{"compound": "TlCr2OsO8", "space_group": "Cmmm, orthorhombic", "method": "r²SCAN+U", "average volume of thallium atoms by Bader partitioning [Å^3]": 14.5, "average volume of chromium atoms by Bader partitioning [Å^3]": 7.9, "average volume of osmium atoms by Bader partitioning [Å^3]": 9.6, "average volume of oxygen atoms by Bader partitioning [Å^3]": 11.6}
{"compound": "Sc11Nb3O24", "space_group": "P1, triclinic", "method": "r²SCAN", "formation enthalpy [eV per atom]": -3.61}
{"compound": "AmBrCl", "space_group": "Pnma", "method": "r²SCAN+rVV10", "occupied Cl 3p band centre relative to the VBM [eV]": -5.50}
{"compound": "Y2Zn2Ga", "space_group": "Cmmm, orthorhombic", "method": "r²SCAN", "electron occupation of the 4d subshell per yttrium atom": 2.4, "normalized first moment of the occupied Y 4d projected density of states about E_F [eV]": -1.90, "electron occupation of the 3d subshell per zinc atom": 9.9, "normalized first moment of the occupied Zn 3d projected density of states about E_F [eV]": -7.40, "electron occupation of the 4s subshell per gallium atom": 1.3, "normalized first moment of the occupied Ga 4s projected density of states about E_F [eV]": -6.21}